Sc5Fe4Pd in P4/mmm by MACE-MPA-0 (machine-learned potential) (remark: doubtful: it relaxed to a cell whose proportions differ from the given one's by over 8%) → Hill-averaged shear modulus GH 40.69 GPa, polycrystalline Young's modulus (Hill) 108.6 GPa, elastic stiffness constant C11 175.9 GPa, elastic stiffness constant C12 75.30 GPa, elastic stiffness constant C13 80.74 GPa, elastic stiffness constant C33 156.1 GPa
Hf₃Nb₂C₃N₂ in I4/mmm by SevenNet-0 (machine-learned potential) → Hill-averaged shear modulus GH 133.8 GPa, polycrystalline Young's modulus (Hill) 344.9 GPa, elastic stiffness constant C11 449.6 GPa, elastic stiffness constant C12 237.9 GPa, elastic stiffness constant C13 138.3 GPa, elastic stiffness constant C33 526.7 GPa
barium tin oxide (BaSnO₃) in R3̄m by SevenNet-0 (machine-learned potential) → Hill-averaged shear modulus GH 34.45 GPa, polycrystalline Young's modulus (Hill) 91.86 GPa, elastic stiffness constant C11 150.5 GPa, elastic stiffness constant C12 57.42 GPa, elastic stiffness constant C13 51.16 GPa, elastic stiffness constant C33 211.6 GPa; vs observed: BaSnO3 (Pm-3m): shear modulus 99.9 GPa (ceramic, 298 K, 95% dense); BaSnO3 (cubic, Pm-3m): Young's modulus 244 GPa (ceramic, 298 K, about 95% dense)
Ca2Hf2Ni11Pd in I4/mmm by SevenNet-0 (machine-learned potential) → Hill-averaged shear modulus GH 54.91 GPa, polycrystalline Young's modulus (Hill) 146.4 GPa, elastic stiffness constant C11 219.8 GPa, elastic stiffness constant C12 91.35 GPa, elastic stiffness constant C13 124.8 GPa, elastic stiffness constant C33 199.4 GPa
barium iron tantalum oxide (Ba₂FeTaO₆) in P4/mmm, P4/mmm-ordered, unlike-pair fraction 67% by PET-OMat-S (machine-learned potential) (remark: not the ground state) → Hill-averaged shear modulus GH 84.74 GPa, polycrystalline Young's modulus (Hill) 212.1 GPa, elastic stiffness constant C11 254.1 GPa, elastic stiffness constant C12 59.13 GPa, elastic stiffness constant C13 94.36 GPa, elastic stiffness constant C33 284.6 GPa
zinc tungsten sulfide (ZnWS₄) in P2/c by PET-OMAD-S (machine-learned potential) → Hill-averaged shear modulus GH 12.52 GPa, polycrystalline Young's modulus (Hill) 31.92 GPa, ν_VRH 0.275, longitudinal sound speed in the polycrystalline material 2.838 km s⁻¹, aggregate shear-wave velocity VS 1.580 km s⁻¹, Debye temperature from elastic constants 190.4 K
HgZnSSe in P6₃mc by PET-OMat-S (machine-learned potential) → Hill-averaged shear modulus GH 21.33 GPa, polycrystalline Young's modulus (Hill) 56.28 GPa, elastic stiffness constant C11 78.69 GPa, elastic stiffness constant C12 39.57 GPa, elastic stiffness constant C13 33.41 GPa, elastic stiffness constant C33 98.17 GPa
intermetallic Co₇Cu in Fm3̄m by EAM (force field) → Hill-averaged shear modulus GH 61.10 GPa, polycrystalline Young's modulus (Hill) 163.9 GPa, elastic stiffness constant C11 211.2 GPa, elastic stiffness constant C12 152.2 GPa, elastic stiffness constant C44 99.11 GPa, ν_VRH 0.341
magnesium cadmium zinc selenide (MgCdZn₄Se₆) in Cm by MACE-MPA-0 (machine-learned potential) → Hill-averaged shear modulus GH 20.86 GPa, polycrystalline Young's modulus (Hill) 55.04 GPa, ν_VRH 0.319, longitudinal sound speed in the polycrystalline material 4.060 km s⁻¹, aggregate shear-wave velocity VS 2.092 km s⁻¹, Debye temperature from elastic constants 237.5 K
Zr₂PtSiGe in I4/m by PET-OMat-S (machine-learned potential) → Hill-averaged shear modulus GH 75.10 GPa, polycrystalline Young's modulus (Hill) 193.0 GPa, elastic stiffness constant C11 250.9 GPa, elastic stiffness constant C12 83.89 GPa, elastic stiffness constant C13 119.7 GPa, elastic stiffness constant C33 198.8 GPa
monoclinic RbCN, P = 0.5 GPa by PET-OMAD-S (machine-learned potential) → Hill-averaged shear modulus GH 4.70 GPa, polycrystalline Young's modulus (Hill) 12.85 GPa, ν_VRH 0.368, longitudinal sound speed in the polycrystalline material 3.014 km s⁻¹, aggregate shear-wave velocity VS 1.377 km s⁻¹, Debye temperature from elastic constants 158.2 K
intermetallic Fe₄CoNi₃ in Fmm2 by SevenNet-l3i5 (machine-learned potential) (remark: not the ground state) → Hill-averaged shear modulus GH 48.71 GPa, polycrystalline Young's modulus (Hill) 122.0 GPa, highest Γ-point phonon frequency of the simulation cell 272.1 cm⁻¹, ν_VRH 0.252, longitudinal sound speed in the polycrystalline material 4.097 km s⁻¹, aggregate shear-wave velocity VS 2.358 km s⁻¹
Pt3Ni3GeSi2 in I-4m2 by MACE-MPA-0 (machine-learned potential) → Hill-averaged shear modulus GH 38.72 GPa, polycrystalline Young's modulus (Hill) 107.8 GPa, elastic stiffness constant C11 216.8 GPa, elastic stiffness constant C12 145.3 GPa, elastic stiffness constant C13 148.9 GPa, elastic stiffness constant C33 183.3 GPa
magnesium cobalt oxide (MgCoO₂) in P4/mmm by MACE-MPA-0 (machine-learned potential) (remark: not the ground state) → Hill-averaged shear modulus GH 76.00 GPa, polycrystalline Young's modulus (Hill) 192.9 GPa, highest Γ-point phonon frequency of the simulation cell 456.9 cm⁻¹, ν_VRH 0.269, longitudinal sound speed in the polycrystalline material 7.099 km s⁻¹, aggregate shear-wave velocity VS 3.991 km s⁻¹
Al₂Ga₂Sb₃As in P3m1 by PBEsol → Hill-averaged shear modulus GH 30.78 GPa, polycrystalline Young's modulus (Hill) 78.07 GPa, elastic stiffness constant C11 100.9 GPa, elastic stiffness constant C12 37.96 GPa, elastic stiffness constant C13 27.11 GPa, elastic stiffness constant C33 118.7 GPa
intermetallic Pt₁₂CuNi₂ in I4/m by SevenNet-0 (machine-learned potential) → Hill-averaged shear modulus GH 44.23 GPa, polycrystalline Young's modulus (Hill) 124.2 GPa, elastic stiffness constant C11 265.8 GPa, elastic stiffness constant C12 179.5 GPa, elastic stiffness constant C13 200.7 GPa, elastic stiffness constant C33 240.1 GPa